HISS predicts that a substitutional silicon defect (Si_C) near the SiO2-on-SiC interface (4H polytype, (11-20) plane) (4H-SiC side of interface 2, depth 2.0 Å, site with 4 Si neighbors) (remark: one site in one model; includes a wider rearrangement of the stack; not converged with the cell's size; its depth differs with its charge; the same calculation in HSE06 missed its lab check) has an effective correlation energy U_eff at charge state +1 of -0.83 eV. HSE06 hybrid DFT predicts that nitrogen incorporated in place of oxygen in a low-density amorphous InGaZnO4 network (mass density 4.75 g/cm³) (O site originally coordinated by Ga (1.86 Å) and three Zn (1.96, 2.00 and 2.07 Å)) (remark: a learned potential made the glass; not checked against measurements, and a related check on crystals missed; a single hole may be bound too weakly; one site in one model) has an effective U parameter (correlation energy) of 0.34 eV. HSE06 hybrid DFT gives interstitial hydrogen near the SiO2-on-Si0.75Ge0.25(110) interface, Si0.75Ge0.25 strained to Si (8.5 Å into the Si0.75Ge0.25 from interface 2, 2 Si neighbours at charge +1, 1 Si at charge -1) (remark: one site in one model; this method missed its lab check) an effective correlation energy U_eff at charge state 0 of -0.48 eV. r2SCAN meta-GGA gives N on O's site in amorphous In-Zn oxide (In:Zn = 1:2) (at an O site originally bonded to Zn at 1.92 Å, Zn at 1.99 Å, Zn at 2.08 Å, In at 2.10 Å) (remark: a learned potential made the glass; not checked against measurements, and a related check on crystals missed; a single hole may be bound too weakly; one site in one model) an effective U parameter (correlation energy) of -0.37 eV. HSE06 (relaxed in HSE06) gives O interstitial in amorphous Ga-Zn-O (Ga:Zn = 2:1) (at a site where it rests at charge 0 as a peroxide ion, with O bonded to Zn at 1.94 Å, Ga at 2.20 Å, and O bonded to Ga at 1.90 Å, Zn at 2.00 Å) (remark: a learned potential made the glass; not checked against measurements, and a related check on crystals missed; one site in one model) an effective U parameter (correlation energy) of -0.88 eV. DD-PBE0 gives a-In-Ga-Zn-O (In:Ga:Zn = 1:3:2) containing an O_i defect (site hosting a peroxo group at net defect charge 0, with Ga–O (1.87 Å) and Zn–O (2.07 Å) bonds to one atom and two In–O bonds (2.19, 2.25 Å) to the other) (remark: a learned potential made the glass; not checked against measurements, and a related check on crystals missed; a single hole may be bound too weakly; one site in one model) an effective U parameter (correlation energy) of -1.18 eV. HSE06 hybrid DFT gives N on O's site in amorphous Ga-Zn oxide (Ga:Zn = 1:2) (at an O site originally bonded to Ga at 1.85 Å, Zn at 1.97 Å, Zn at 2.02 Å, Zn at 2.12 Å) (remark: a learned potential made the glass; not checked against measurements, and a related check on crystals missed; a single hole may be bound too weakly; one site in one model) an effective U parameter (correlation energy) of 0.86 eV. r2SCAN meta-GGA gives interstitial H near the interface of amorphous Al2O3 on β-Ga2O3(-201) (site in a-Al2O3 at 1.1 Å from interface no. 2, bound to 1 O in the +1 state and to 1 Ga in the -1 state) (remark: one site in one model; the H stays a proton, with its electrons on the stack's own atoms; the same calculation in HSE06 missed its lab check) an effective correlation energy U_eff at charge state 0 of -2.71 eV. DD-PBE0 predicts that interstitial O2 in a-InGaZnO with In:Ga:Zn = 1:3:6 (at a void-edge site hosting molecular O2 (S = 1) at q = 0, neither O coordinated to a metal) (remark: a learned potential made the glass; not checked against measurements, and a related check on crystals missed; one site in one model; includes a lasting rearrangement of the glass) has an effective U parameter (correlation energy) of -0.52 eV. HISS gives an interstitial O2 molecule in amorphous In-Ga-Zn oxide (In:Ga:Zn = 5:1:6) (at a site beside a void where it rests at charge 0 as a triplet O2 molecule, with O bonded to Zn at 2.27 Å, and O bonded to no metal) (remark: a learned potential made the glass; not checked against measurements, and a related check on crystals missed; one site in one model) an effective U parameter (correlation energy) of 0.12 eV. TASK predicts that an O vacancy near the interface of SiO2 on Si(001) under 1.5% biaxial tension (2.7 Å into the amorphous SiO2 from interface 1, at a site bonded to 2 Si) (remark: one site in one model; not converged with the cell's size; the same calculation in HSE06 missed its lab check) has an effective correlation energy U_eff at charge state +1 of -3.32 eV. HISS gives H interstitial near the amorphous HfO2/amorphous SiO2 interface (site in a-HfO2 at 5.5 Å from interface no. 2, bound to 1 O in the +2 state and to 3 Hf in the -1 state) (remark: one site in one model; the H stays a proton, with its electrons on the stack's own atoms; a charge may be bound only by the small cell; the same calculation in HSE06 missed its lab check) an effective correlation energy U_eff at charge state +1 of 5.82 eV. HISS predicts that interstitial O in amorphous In-Ga-Zn oxide (In:Ga:Zn = 4:2:3) (at a site where it rests at charge 0 as a peroxide ion, with O bonded to Ga at 1.96 Å, Zn at 2.07 Å, and O bonded to Zn at 2.19 Å, In at 2.29 Å, In at 2.37 Å) (remark: a learned potential made the glass; not checked against measurements, and a related check on crystals missed; a single hole may be bound too weakly; one site in one model) has an effective U parameter (correlation energy) of -1.70 eV. HSE06 (relaxed in HSE06) gives interstitial O in amorphous In-Zn oxide (In:Zn = 5:1) (at a site where it rests at charge 0 as a peroxide ion, with O bonded to In at 2.19 Å, In at 2.26 Å, In at 2.37 Å, and O bonded to In at 2.18 Å, Zn at 2.20 Å, In at 2.23 Å) (remark: a learned potential made the glass; not checked against measurements, and a related check on crystals missed; one site in one model; a lower form of another sort isn't counted) an effective U parameter (correlation energy) of -0.83 eV. DD-PBE0 predicts that the O-site N dopant in amorphous InGaZnO (In/Ga/Zn = 4/1/1) (O site, first coordination shell in the undefected structure: 2 Ga (1.85, 1.87 Å) + 1 In (2.13 Å)) (remark: a learned potential made the glass; not checked against measurements, and a related check on crystals missed; a single hole may be bound too weakly; one site in one model) has an effective U parameter (correlation energy) of 0.83 eV. HSE06 (relaxed in HSE06) predicts that O interstitial in amorphous In-Ga-O (In:Ga = 3:1) (at a site where it relaxes in charge state 0 to a peroxide ion, with O–In bonds of 2.13, 2.32 and 2.38 Å on one O and 2.14 and 2.15 Å on the other) (remark: a learned potential made the glass; not checked against measurements, and a related check on crystals missed; one site in one model; includes a lasting rearrangement of the glass) has an effective U parameter (correlation energy) of -0.45 eV. HSE06 hybrid DFT gives N on O's site in amorphous In-Zn oxide (In:Zn = 1:5) (at an O site originally bonded to Zn at 1.95 Å, Zn at 1.96 Å, Zn at 1.96 Å, Zn at 2.01 Å) (remark: a learned potential made the glass; not checked against measurements, and a related check on crystals missed; a single hole may be bound too weakly; one site in one model) an effective U parameter (correlation energy) of -0.45 eV. HISS predicts that the O-site N dopant in amorphous InGaZnO (In/Ga/Zn = 1/4/1) (O site, first coordination shell in the undefected structure: 2 Ga (1.87, 2.10 Å) + 1 In (2.18 Å)) (remark: a learned potential made the glass; not checked against measurements, and a related check on crystals missed; a single hole may be bound too weakly; one site in one model) has an effective U parameter (correlation energy) of 1.44 eV. TASK predicts that missing N atom near the interface of a Si2N2O film on Si(001) (d = 0.4 Å into Si from interface 2, 3 bonded Si neighbours) (remark: one site in one model; the same calculation in HSE06 missed its lab check) has an effective correlation energy U_eff at charge state 0 of -0.20 eV. HISS gives a Ga vacancy near the interface of Al2O3 on GaN(0001) (1.6 Å into the GaN from interface 2, the N face, (000-1), of GaN against Al2O3, at a site bonded to 4 N) (remark: one site in one model; the defect moves or rebonds away from this site; not converged with the cell's size; the same calculation in HSE06 missed its lab check) an effective correlation energy U_eff at charge state +3 of 0.45 eV. HISS predicts that interstitial O2 in a-InGaZnO with In:Ga:Zn = 5:1:3 (at a site beside a void where it rests at charge 0 as a triplet O2 molecule, with O bonded to Zn at 2.40 Å, In at 2.62 Å, and O bonded to no metal) (remark: a learned potential made the glass; not checked against measurements, and a related check on crystals missed; one site in one model) has an effective U parameter (correlation energy) of 0.08 eV. HSE06 (relaxed in HSE06) predicts that self-trapped holes (a peroxide at charge +2) in amorphous In-Zn oxide (In:Zn = 2:1) (on atoms within a few Å of an O site at the top of the valence band, originally bonded to Zn at 1.88 Å, Zn at 1.90 Å, In at 2.05 Å) (remark: a learned potential made the glass; not checked against measurements, and a related check on crystals missed; one site in one model; includes a lasting rearrangement of the glass; a lower form of another sort isn't counted) has an effective U parameter (correlation energy) of -0.96 eV. HSE06 hybrid DFT gives an N vacancy in the near-interface region of Si3N4 on polar-face Al0.25Ga0.75N (depth 0.8 Å in Al0.25Ga0.75N, interface 2 = N-polar (000-1) Al0.25Ga0.75N meeting Si3N4, 3 Ga + 1 Si nearest neighbours) (remark: one site in one model; not converged with the cell's size; this method missed its lab check) an effective correlation energy U_eff at charge state -2 of 0.17 eV. HISS gives an interstitial O2 molecule in amorphous In-Ga-Zn oxide (In:Ga:Zn = 3:1:1) (mean over sites beside voids) (remark: a learned potential made the glass; not checked against measurements, and a related check on crystals missed) an effective U parameter (correlation energy) of 0.32 eV.